amorphous InGaZnO4, O atom (bonded to 2 Ga and 1 Zn; 2.68 Å from the defect) at an O vacancy holding two H (charge 0; as two H on metals; the missing O was bonded to 2 In, 1 Ga and 1 Zn; nearest metals In at 2.1 Å, Zn at 2.2 Å, Ga at 2.3 Å, In at 2.6 Å and Zn at 3.0 Å) | r2SCAN (remark: such values missed their lab check; a learned potential made the glass) | quadrupole coupling C_Q of ¹⁷O: 5.64 MHz | field-gradient asymmetry η: 0.19